NaCl-type PaN was studied in r²SCAN, where its tensile strain at maximum stress equals 12 % and its theoretical tensile strength along a cube axis equals 28.2 GPa.